DFT results

According to DFT (r2SCAN), a neutral B-site vacancy (V_B) in monoclinic Ga2Al3BAs6 (Cm, monoclinic) (72-atom cell) has a mean outward shift of the defect site's first shell of neighbours of 0.167 Å and a largest shift of a host atom of 0.411 Å.
At the DFT (LDA) level, a freestanding sheet of triclinic SbBO3 (P-1, triclinic) (4 layers) shows an electron effective mass of 1.55 m_e.